Computed values

Q: What does AM05 give for Rb₂LiAsF₆ [Fm3̄m] (-3.6% uniaxial strain along [001])?
A: The hole effective mass m_h* harmonically averaged over directions is 2.388 m_e, the strain energy per atom is 1.880 meV atom⁻¹ and the uniaxial stress (+ tensile, − compressive) is -1.120 GPa.

Task: estimate the r2SCAN meta-GGA result for BaGe₃O₄ [P6̄2c].
Answer: hole effective mass m_h* harmonically averaged over directions 0.820 m_e, shear modulus (VRH average) 24.50 GPa, E_VRH 62.09 GPa, elastic stiffness c11 50.87 GPa and elastic stiffness c12 32.54 GPa

Q: What does MGGAC give for CS2 [Pbcn]?
A: The hole effective mass m_h* harmonically averaged over directions is 1.517 m_e.

Task: estimate the v2-sregTM result for Sr2Y2O5 [P4/mmm] (remark: doubtful).
Answer: hole effective mass m_h* harmonically averaged over directions 1.291 m_e

Task: estimate the HSE06 hybrid DFT result for PbSnS2 [Amm2] (on the lattice of PbSnSe2) (remark: doubtful).
Answer: hole effective mass m_h* harmonically averaged over directions 0.311 m_e

Q: What does DFT (PBEsol) give for Rh2BiAsS2 [P21]?
A: The hole effective mass m_h* harmonically averaged over directions is 0.360 m_e, the shear modulus (VRH average) is 77.17 GPa, the E_VRH is 196.1 GPa, the Poisson's ratio (Hill) is 0.271 and the v_L (polycrystal) is 5.304 km s⁻¹.

Q: What does r2SCAN meta-GGA give for Ti₄Rh₄Sb₃As [P4̄3m]?
A: The hole effective mass m_h* harmonically averaged over directions is 0.617 m_e.

Q: What does LDA+U give for zirconium titanate [I4₁md] (at 9 GPa)?
A: The hole effective mass m_h* harmonically averaged over directions is 1.914 m_e.